NZP-type RbTi2(PO4)3 | r²SCAN | atomization energy per atom 5.79 eV/atom